DFT results

| Compound | Space group | System | Functional | Result | experimental value |
|---|---|---|---|---|---|
| titanium(III) oxide | R-3c, #167 | (0001) surface, 4.6 Å film | r²SCAN | electron work function 3.07 eV | Ti2O3 (R-3c): work function = 3.9 eV (single crystal, (10-12) face, UHV cleaved) |
| W<sub>2</sub>MoN<sub>3</sub> | P-62m, #189 | (10-10) surface, 17.2 Å film | GGA-PBE | electron work function 4.57 eV | - |
| 6H-cadmium iodide | P3m1, #156 | two-dimensional crystal, 2 layers | PBEsol+D3(BJ) | electron affinity (EA) 3.93 eV | - |
| RuAl2 | I4/mmm | neutral Ru vacancy, 27-atom cell | GGA-PBEsol | computed ε(lowest unoccupied) − ε(highest occupied) 0.000 eV | - |